[transition-state theory on HSE06-D3(BJ)//r2SCAN+rVV10] methylated amorphous SiO2 (a model of SiOCH), with 2.8 Si-CH3 and 1.4 OH per nm², reaction O-H* + CoCp2 → O-Co(C5H5)* + CpH (CoCp2 = bis(cyclopentadienyl)cobalt) at a full inhibitor layer of acetic acid (bound by AcOH + OH* → C2H3O2* + H2O; 0.7 per nm²), 1.45 nm² cell, gas at 10 Pa (remark: not checked against measurements; from a constrained structure, not a true saddle; its electronic state is in doubt; one patch of a glass that a learned potential made; the slab may have a lower form; the true top may be higher; with estimated vibrations): log10 of the net rate per site in s⁻¹ at 150 °C, ignoring competing reactions = -12.6, log10 of the net rate per site in s⁻¹ at 250 °C, ignoring competing reactions = -10.2, log10 of the net rate per site in s⁻¹ at 350 °C, ignoring competing reactions = -8.6
[ωB97X-D3(BJ)] gaseous PtI2⁺, doublet, cation of: platinum diiodide (remark: the ion may have a lower form): shortest center-to-ligand Pt-I distance = 2.386 angstrom, largest Pt–I separation between centre and ligand = 2.431 angstrom, I-Pt-I bond angle = 91 deg
[transition-state theory on r2SCAN+rVV10 (no better than guessing on published processes)] amorphous Si3N4 (4.3 NH2 and 4.3 NH per nm²) relative to amorphous SiO2 (4.1 OH per nm²), initial uptake of tricarbonyl(trimethylenemethane)ruthenium with no inhibitor, precursor gas at 10 Pa (remark: this method missed its lab check on sticking probabilities; first steps on ideal surfaces, not a film's selectivity; one patch of a glass that a learned potential made; the limits are for a further step that takes 1 s or no time; the reference surface relaxed to a lower form; the slab has a lower form; this approach missed its lab check on selectivity): lower limit of log10 of the uptake rate on Si3N4 over that on SiO2 at 150 °C = -6.2, lower limit of log10 of the uptake rate on Si3N4 over that on SiO2 at 250 °C = -6.6, lower limit of log10 of the uptake rate on Si3N4 over that on SiO2 at 350 °C = -5.3, log10 of the Si3N4/SiO2 uptake rate ratio, upper limit, at 150 °C = -2.2, log10 of the Si3N4/SiO2 uptake rate ratio, upper limit, at 250 °C = 0.0, log10 of the Si3N4/SiO2 uptake rate ratio, upper limit, at 350 °C = 2.2
[transition-state theory on HSE06-D3(BJ)//r2SCAN+rVV10] otherwise Cl-passivated Si(001)-2×1 surface, reaction Ge2H6(g) → GeH3* + GeH3* (dissociative adsorption) at the two atoms of one dimer (bare Si and bare Si), 2.36 nm² supercell (remark: r2SCAN+rVV10 missed its lab check on barriers; a lower path may exist): log10(k/s⁻¹) from the adsorbed state at 800 °C = 8.9, log10(k/s⁻¹) from the adsorbed state at 1000 °C = 9.5
[r2SCAN+rVV10//rev-vdW-DF2] CCO* → C2* + O* on Mo(111) (remark: not checked against measurements): energy of reaction with all species adsorbed separately = -1.18 eV
[r2SCAN ΔSCF on r2SCAN+rVV10 geometries] bare C54-TiSi2(001), surface Ti atom (bonded to 7 Si, and to Cl of the adsorbate; 0.1 Å above the adsorbate-free surface's top heavy atom) beside reacted AlCl3 (inserted into a surface bond), coverage 0.64 per nm² (remark: its lab check passed, but had no case like this; the thin slab distorts; the surface is metastable, as it has a lower form; other products may be lower): binding energy offset of the titanium 2p3/2 photoemission peak from the substrate's own peak = 0.67 eV, initial-state contribution to the Ti 2p3/2 core-level shift relative to the substrate peak = 1.03 eV, final-state contribution to the Ti 2p3/2 core-level shift relative to the substrate peak = -0.36 eV
[HSE06-D3(BJ)//r2SCAN+rVV10] clean (11-20) surface of InN, reaction Zn (adatom) + In (top layer) → Zn (top layer) + In (adatom) (incorporation of an adatom), 1.40 nm² supercell (remark: not checked against measurements): ΔE of incorporation (negative = energetically favorable) = -0.41 eV
[r2SCAN ΔSCF on HSE06 geometries] a-ZrO2/a-Al2O3 stack, Zr atom (bonded to 1 H at 1.89 Å and 6 O at 2.08 to 2.33 Å; bonded to the added H; 1.6 Å into the amorphous ZrO2 from the interface) at interstitial H (charge -1; 0.3 Å into the amorphous ZrO2 from the interface) in a stack (remark: atoms' shifts narrowly missed their lab check; one small model of the interface): Zr 3d binding energy shift with respect to the same atom without the defect = -0.62 eV
[RPBE + transition-state theory with r2SCAN vibrations] Si adatom on the Hf/Si-terminated (110) surface of FeB-type HfSi, bulk-truncated surface (remark: the same calculation in r2SCAN missed its lab check on pure metals' adatoms; another, rearranged cut of this plane is lower; this ideal face wouldn't be stable in equilibrium): base-10 logarithm of the defect diffusion coefficient (cm²/s) parallel to [001] at 300 °C = -12.7
[LAK on r2SCAN geometries] amorphous 10:1:1 indium-gallium-zinc oxide, In atom (bonded to 5 O; to 6 O without the defect; 2.83 Å from the defect) at an O vacancy holding two H (charge +2; as one H on metal and a hydroxyl; the missing O was bonded to 3 In and 1 Zn; nearest metals In at 1.9 Å, In at 2.3 Å, Zn at 2.6 Å, In at 2.8 Å and In at 3.4 Å) (remark: such values missed their lab check, which had only other elements; a learned potential made the glass): QCC C_Q for In-115 = -298 MHz
[HSE06 on r2SCAN geometries] InGaZnO4 in the amorphous phase, O atom (bonded to 2 In, 1 Ga and 1 Zn at 2.02 to 2.16 Å), undefected host, quenched structure no. 6 (remark: such values missed their lab check; a learned potential made the glass): oxygen-17 quadrupolar coupling C_Q = -3.26 MHz
[DFT-LDA] monolayer SnTe (SnS type), at +4% strain along the armchair axis with the other axis held, uniform polarization reversal at fixed lattice (remark: not checked against measurements): energy barrier for polarization reversal = 9.20 meV per 4-atom cell